Simulation summary

compound & space group & method & remark & energy of mixing from AgAlSe2 and AgGaSe2 in the Pna21 structure [meV/atom] \\
\hline
ordered AgAl₀.₅Ga₀.₅Se₂ & Pc & DFT-LDA & doubtful: it includes the strain energy of another functional's geometry & 1.433 \\